Calculated properties

With rev-vdW-DF2, we obtain for a lone Ir adatom on Ti-terminated TiN(111) with nothing else adsorbed (remark: the program warned about an electronic state) a nearest-neighbor Ti distance at the lowest-energy site of 2.43 Å, a had at the global-minimum site (zero at the clean surface's outermost atom) of 1.82 Å, a Bader charge q in the most favorable site of -1.21 e and a Hirshfeld spin moment (absolute value) of the adsorbed atom at its global-minimum adsorption site of 0.04 μB.

With DFT (PBEsol), we obtain for an isolated Al adatom on Ti(0001) (remark: the program warned about an electronic state) a minimum adatom–Ti distance at the TS of the lowest-barrier hop of 2.47 Å, a height above the topmost atom of the clean surface at the saddle point of the lowest-barrier hop of 1.94 Å and an absolute Hirshfeld spin moment of the adatom at the saddle point of the easiest hop of 0.01 μB.